First-principles data

When CuSnO<sub>3</sub> (copper stannate) (R-3, no. 148) is calculated with TPSS (remark: not the ground state; doubtful: it includes the strain energy of another functional's geometry), the enthalpy of formation is -1.15 eV per atom.